DFT results

crystal	system	functional	remark	result
HNMe2 adsorbed on fluorinated rutile GeO2(110), with 5.6 terminal F and 5.6 bridging F per nm²	molecularly adsorbed at 0.93 per nm²	r²SCAN+rVV10	the gap nearly closes, so it's sensitive to the cell and method	minimum H-bond length, adsorbate N-H···F (H···acceptor distance) 2.12 Å; largest change in C-N bond length on adsorption -0.019 Å
Sr-doped polar orthorhombic HfO2 (Pca2₁) with Sr on 6.25% of cation sites and charge-compensating vacancies on 3.12% of O sites	(111) thin film, -2% epitaxial strain, one Hf30Sr2O62 SQS supercell, lowest unconstrained path found for ferroelectric switching of 32 f.u.	r²SCAN+rVV10	not checked against measurements; the path passes a structure below both polar states	ferroelectric switching barrier 23.7 meV per formula unit
zinc-blende GaAs	vacancy–zinc defect pair (V_As–Zn_Ga), total magnetic moment 0 μB for q = 0 and 1 μB for q = -1, metastable configuration at q = 0	HISS + one-dimensional multiphonon theory with HSE06 coupling	one charge is never the lowest (negative U); such values missed their lab check badly, and real capture can be far faster	σ_n (direct multiphonon, 300 K, q = 0) 2.6e-15 cm²
MFM capacitor at 0 V (ferroelectric: Pca21 Hf0.5Zr0.5O2 (001), both electrodes: Si-terminated CoSi2 (001))	8 cation planes thick, ordered alloy, fluorite-type CoSi2 strained to fit the film, abrupt single-domain model, polarization counted from cubic fluorite, with 1/2 O removed and 1/2 N added for each outermost cation at its top interface, polarized away from the top interface	HSE06 band edges on the r²SCAN+rVV10 line-up	this method missed its lab check; the electrode is strained by up to 5.1%	electron SBH at the interface on the tail side of the polarization vector 1.94 eV; electron barrier Φ_e at the interface with positive bound polarization charge 1.95 eV; hole barrier Φ_h at the interface with negative bound polarization charge 3.79 eV; hole SBH at the interface on the head side of the polarization vector 3.79 eV